Task: estimate the HSEsol result for YAgSe2 in P-42_1m.
Answer: calculated direct gap E_g,dir 1.794 eV

Q: What does PBEsol give for La4AsTe3 in R-3m?
A: The volume per atom is 31.5 Å³/atom.

Q: What does GAM give for SnVPt2Se8 in P2/m?
A: The net spin moment is 0.10 μB per atom.

Q: What does PBEsol give for GdGaO3 in Pm-3m?
A: The volume per atom is 11.0 Å³/atom.